Calculated properties

According to rev-vdW-DF2//r2SCAN+rVV10, the reaction RuO4 → RuO4* (between the inhibitors) at a full inhibitor layer of butanethiol (bound by BuSH → C4H9S* + ½ H2; 5.7 per nm²) on bare Ru(0001) (1.57 nm² cell) (remark: not checked against measurements; its electronic state is in doubt; the inhibitors move aside, over an unknown barrier) has a ΔE_r for forming the adsorbed products from the non-interacting reactants of -2.46 eV.

According to optB88-vdW//rev-vdW-DF2, CH3NCH2* → CH3NCH* + H* on Mo(321) (remark: not checked against measurements) has a Δ_rE for separately adsorbed species of -0.45 eV.